{"compound": "orthorhombic Ta2Rh3", "space_group": "Fdd2", "method": "r2SCAN", "average interband ε₂ between 800 and 2500 nm": 53}
{"compound": "rhombohedral YPd3Al9", "space_group": "R32", "method": "r2SCAN", "average interband ε₂ between 800 and 2500 nm": 19}
{"compound": "monoclinic Y2Ru2Ga2C", "space_group": "C2/m", "method": "r2SCAN", "average interband ε₂ between 800 and 2500 nm": 23}
{"compound": "rhombohedral YZrAs2", "space_group": "R-3m", "method": "r2SCAN", "average interband ε₂ between 800 and 2500 nm": 7.5}